DFT results

WAlS3O in #2; AM05 (remark: doubtful: the cell and its end members may not have kept one structure); energy of mixing from WAlO4 and WAlS4 in the P21/c structure: 181.9 meV/atom